We ran ωB97M-V//ωB97X-D3(BJ) on gaseous Ir(CO)(N2) (name: carbonyl(dinitrogen)iridium) and found that its Ir 5d share of the orbital emptied by vertical ionization is 48 %, its Ir 6s share of the orbital emptied by vertical ionization is 48 % and its root-mean-square radius of the orbital emptied by vertical ionization is 1.5 Å.